Calculated properties

Calculations on rhombohedral HgZn₂S₂Se in R3m, rhombohedral with DFT (PBEsol) yield an E_f of -0.52 eV/atom. With mBEEF, we obtain for MgAgZn2Se4 in Ama2 a density of states N(E) averaged over approximately E_F ± 0.4 eV of 0.395 states/eV per atom. Calculations on tetragonal Mg₂SnSiAs₄ in I4̄, tetragonal (biaxially strained by +2% in the (100) plane) with DFT (PBEsol) yield an onset of the high-absorption region (α ≥ 10/μm) of 1.712 eV, an optical reflectivity at a wavelength of 589 nm of 42.34 %, a refractive index n (λ = 589 nm) of 4.045, a k (589 nm) of 1.615, a refractive index n (λ = 193 nm) of 1.162 and a k (193 nm) of 2.408. With hybrid DFT (HSE06), we obtain for Al5P4As in R-3m a density of states N(E) averaged over approximately E_F ± 0.2 eV of 0.207 states/eV per atom. With hybrid DFT (HSE06), we obtain for tetragonal MgSnBi₂ in P4/mmm, tetragonal (at the lattice parameters of CdSnBi₂) (remark: doubtful) a density of states N(E) averaged over approximately E_F ± 0.2 eV of 0.429 states/eV per atom and a mean Fermi velocity ⟨v_F⟩ of 9.968 10⁵ m/s. With PBEsol+DMFT, we obtain for tetragonal Mg₂Sc₂Nb in I4/mmm, tetragonal a long-time d-shell moment in the paramagnet (maximum over sites) of 0.118 μ_B, a largest instantaneous d-shell moment m_inst of 1.787 μ_B and a quasiparticle mass renormalisation of 1.032. With DFT (PBEsol), we obtain for Ce2PdIn8 in P4/mmm (at 4 GPa) a net magnetic moment μ of 0.09 μ_B/atom. Calculations on rhombohedral titanium nitride bromide in R3̄m, rhombohedral (at the lattice parameters of ZrNBr) with rev-vdW-DF2 (remark: doubtful: the result may have an error that comes from the set-up or the analysis) yield an elastic constant C13 of -4.69 GPa.